Calculated properties

Formula  Space group  Case  Functional  Remark  Result  lab value
As1 Ga3 In3 N5  P3m1  -  GGA-PBEsol  -  lowest optical phonon at the zone centre (negative if imaginary) 17.83 cm⁻¹  -
C  Fd-3m  -2.4% uniaxial strain along [111]  LDA  -  static dielectric constant 6  C (diamond, Fd-3m): static permittivity = 5.5 (undoped)
Cl4 Na1 O1 Sb1  C2/m  -  rVV10  -  electron effective mass 0.40 electron masses  -
Cd4 Sn1 Te5  Imm2  -  MACE-MPA-0+D3(BJ) (machine-learned potential)  doubtful: it relaxed to a cell whose proportions differ from the given one's by over 8%; without LO-TO splitting  highest zone-center phonon 157 cm⁻¹  -